Q: What does DFT (PBEsol) give for As1 Ga5 P1 Sb3 [R3m, No. 160] (uniaxial strain ∥ [112̄0]: +0.5%)?
A: The volume per atom is 25.7 Å³/atom.

Q: What does HSE06+D3(BJ) give for C2I4S2 [P21/c]?
A: The computed energy band gap is 2.48 eV.

Task: estimate the PET-MAD-S 1.6 (machine-learned potential) result for Au2 In1 Y2 [Cmmm, No. 65] (remark: without LO-TO splitting).
Answer: ω_max(Γ) 164 cm-1

Q: What does r2SCAN meta-GGA give for NbPt2 [I4/mmm] (remark: without LO-TO splitting)?
A: The ω_max(Γ) is 171 cm-1.

Q: What does HSE06 hybrid DFT give for rock-salt TiC (uniaxial strain ∥ [001]: +1.5%) (remark: without LO-TO splitting)?
A: The ω_max(Γ) is 534 cm-1.

Q: What does GFN1-xTB (tight binding) give for Ga4AsP2Sb [I-4]?
A: The volume per atom is 24.3 Å³/atom.

Q: What does rev-vdW-DF2 give for Au1 Co1 Sr4 [P4/mmm, No. 123]?
A: The electronic density of states near the Fermi level (within about 0.2 eV) is 0.736 states/eV per atom, the degree of spin polarisation around E_F is -41.48 % and the largest on-site spin moment is 0.241 μB.

Q: What does WC give for Mo3 Nb1 [Fm3̄m, No. 225]?
A: The lowest zone-center optical phonon frequency (negative if imaginary) is 216.0 cm-1.

Q: What does rVV10 give for Mg1 Mn1 Si1 [P4/nmm, No. 129] (remark: not the ground state)?
A: The electronic density of states near the Fermi level (within about 0.2 eV) is 0.554 states/eV per atom, the degree of spin polarisation around E_F is -7.65 %, the G_VRH is 53.42 GPa, the modulus of elasticity (Hill average) is 135.0 GPa, the elastic constant C11 is 153.1 GPa and the elastic constant C12 is 81.45 GPa.

Q: What does SevenNet-l3i5 (machine-learned potential) give for O3 Sb2 Zr3 [Cmcm, No. 63] (remark: doubtful: it relaxed to a cell whose proportions differ from the given one's by over 8%; without LO-TO splitting)?
A: The ω_max(Γ) is 612 cm-1.

Task: estimate the PBEsol+D3 result for Ag1 Au1 Ga2 Se4 [P2/m, No. 10].
Answer: E_f -0.24 eV/atom

Task: estimate the DFT (PBEsol) result for In3 Pb1 Sb3 Sn2 [R3, No. 146].
Answer: volume per atom 28.7 Å³/atom

Q: What does r²SCAN+D3(BJ)-ATM give for Ge2 Mg1 O5 [Cmcm, No. 63]?
A: The volume per atom is 10.5 Å³/atom.

Q: What does G0W0+BSE give for KB3S5 [P1] (+2.4% uniaxial strain along [010], other dimensions held)?
A: The lowest direct exciton binding energy is 1.052 eV, the first bright exciton energy E_X is 4.001 eV and the refractive index at λ = 589 nm from the Bethe–Salpeter equation is 2.086.

Task: estimate the N12 result for Ba2 Ca1 Nb1 O9 Sr1 Ta1 [P3m1, No. 156].
Answer: CBM effective mass 0.95 m0

Q: What does rVV10 give for CoRh3S8 [R-3m]?
A: The volume per atom is 18.3 Å³/atom.

Task: estimate the DFT (PBEsol) result for Ir1 Ni1 Ta1 [Imm2, No. 44].
Answer: volume per atom 14.1 Å³/atom

Task: estimate the r2SCAN meta-GGA result for Br3 Cs2 Hg1 I1 [Immm, No. 71].
Answer: orientationally averaged effective hole mass (harmonic average) 0.471 m0

Task: estimate the HSEsol result for Ge1 Pt1 Si1 [F4̄3m, No. 216].
Answer: volume per atom 16.5 Å³/atom

Q: What does r²SCAN+rVV10 give for Ag1 Cu1 Ge2 La1 [I4̄m2, No. 119]?
A: The volume per atom is 19.4 Å³/atom.

Q: What does DFT-LDA give for Ba2 Cu1 Hg1 [R3m, No. 160] (remark: doubtful: it includes the strain energy of another functional's geometry)?
A: The E_f is -0.22 eV/atom.

Q: What does rMS-RPBEl give for NaZr2BiTe2 [R-3m]?
A: The computed energy band gap is 0.00 eV.

Task: estimate the DFT (PBEsol) result for Na2TiTeO6 [Fm-3m].
Answer: static relative permittivity 49.1

Task: estimate the r2SCAN meta-GGA result for Ba1 Ca3 Ge4 Zn4 [C2/m, No. 12] (-2.4% strain along the [001] axis, no transverse cell relaxation).
Answer: lowest zone-center optical phonon frequency (negative if imaginary) 59.96 cm-1

Task: estimate the r2SCAN meta-GGA result for Cl1 K2 N2 [C2/m, No. 12].
Answer: a 7.500 Å, b-axis lattice constant 4.232 Å, length of lattice vector c 8.012 Å, theoretical density 2.005 g/cc, avg. NN distance r_NN 2.184 Å and mean bond length at the K site for 8-fold coordination 3.011 Å

Task: estimate the DFT (PBEsol) result for Al2 Ir1 Pt1 [I4̄m2, No. 119].
Answer: E_f -0.75 eV/atom

Task: estimate the HISS result for In2Ga2Sb3As [P4mm].
Answer: volume per atom 25.2 Å³/atom

Task: estimate the r2SCAN meta-GGA result for cubic perovskite BaZrO₃ (shear strain of +3% between the [110] and [001] directions).
Answer: static relative permittivity 55.3
Measurements on unstrained BaZrO3 (Pm-3m) find a static permittivity of 39.

Task: estimate the HSE06 hybrid DFT result for Al1 Pt1 [Pmma, No. 51].
Answer: volume per atom 14.4 Å³/atom

Task: estimate the r²SCAN-L result for Mg4Ag3PtSb4 [P-43m].
Answer: E_f -0.33 eV/atom

Q: What does DFT (PBEsol) give for Ag2 Cs2 S4 Th1 [C2/m, No. 12]?
A: The bulk modulus B_0 is 38 GPa.

Task: estimate the DFT (PBEsol) result for Ga1 O3 V1 [R3̄, No. 148] (remark: doubtful: the cell is unstable against strain in DFT).
Answer: elastic constant C11 -91.62 GPa, elastic constant C12 615.2 GPa, elastic constant C13 166.7 GPa, elastic constant C33 333.0 GPa and elastic constant C44 -77.27 GPa